Q: What does vdW-DF3-opt2 give for MgSnPAs in I2₁2₁2₁?
A: The calculated widest band gap in the vicinity of the Fermi level is 0.833 eV and the calculated highest occupied to lowest unoccupied eigenvalue gap is 0.833 eV.